DFT (PBE) run on WMo2CrN4 [P-3m1] finished: volume = 9.7 Å³ per atom